DFT results

| formula | symmetry | system | method | result |
|---|---|---|---|---|
| Ba3NBi | P63/mmc | on the lattice of Ba3NSb | DFT-HSE06 | mean distance to the nearest neighbour 2.891 Å; mean distance from the Bi site to its 12 nearest neighbours 3.926 Å |
| TiAu4 | I4/m | +2.4% biaxial strain in the (110) plane, other dimensions held | DFT-r2SCAN | mean distance to the nearest neighbour 2.845 Å; shortest distance from Au to its first shell of neighbours 2.837 Å; longest distance from Au to its first shell of neighbours 3.137 Å |
| AuBaO<sub>2</sub> | P6<sub>3</sub>/mmc | +2.25% shear strain between [0001] and [11-20] | DFT-r2SCAN | mean distance to the nearest neighbour 2.102 Å; shortest distance from Au to its first shell of neighbours 1.911 Å; longest distance from Au to its first shell of neighbours 1.911 Å |
| monoclinic TaInO<sub>4</sub> | - | +6.75% shear strain between [100] and [010] | DFT-r2SCAN | mean distance to the nearest neighbour 1.952 Å; shortest distance from In to its first shell of neighbours 2.091 Å; longest distance from In to its first shell of neighbours 2.343 Å |
| Ag5Sn | C2 | -3% biaxial strain in the (100) plane, other dimensions held | DFT-r2SCAN | mean distance to the nearest neighbour 2.859 Å; shortest distance from Sn to its first shell of neighbours 2.865 Å; longest distance from Sn to its first shell of neighbours 2.942 Å |
| CdZnSr<sub>4</sub>As<sub>4</sub> | Cm | on the lattice of Ca4ZnCdAs4 | DFT-PBEsol | mean distance to the nearest neighbour 2.708 Å; mean distance from the Sr site to its first shell of neighbours 3.043 Å |
| Cd<sub>2</sub>BaCs<sub>2</sub>Se<sub>4</sub> | C2/m | +3.6% uniaxial strain along [100], other dimensions held | DFT-r2SCAN | mean distance to the nearest neighbour 2.955 Å; shortest distance from Ba to its first shell of neighbours 3.253 Å; longest distance from Ba to its first shell of neighbours 3.933 Å |
| GaIn<sub>2</sub>N<sub>2</sub>As | P3m1 | +4.5% shear strain between [1-100] and [11-20] | DFT-r2SCAN | mean distance to the nearest neighbour 2.130 Å; shortest distance from In to its first shell of neighbours 2.168 Å; longest distance from In to its first shell of neighbours 2.242 Å |
| Sn<sub>3</sub>Si<sub>7</sub> | I-4m2 | +3% uniaxial strain along [110], other dimensions held | DFT-r2SCAN | mean distance to the nearest neighbour 2.496 Å; shortest distance from Sn to its first shell of neighbours 2.585 Å; longest distance from Sn to its first shell of neighbours 2.761 Å |
| Rb2TeO3 | P321 | on the lattice of Cs2TeO3 | DFT-r2SCAN | mean distance to the nearest neighbour 2.276 Å; mean distance from the Rb site to its 6 nearest neighbours 3.131 Å |
| Mo<sub>2</sub>H | I4<sub>1</sub>/amd | on the lattice of V2H | DFT-PBEsol | mean distance to the nearest neighbour 1.847 Å; mean distance from the Mo site to its first shell of neighbours 1.847 Å |
| Au<sub>2</sub>BrI | P-42<sub>1</sub>m | +1% uniaxial strain along [110], other dimensions held | r2SCAN+D3(BJ) | mean distance to the nearest neighbour 2.518 Å; shortest distance from I to its first shell of neighbours 2.610 Å; longest distance from I to its first shell of neighbours 2.610 Å |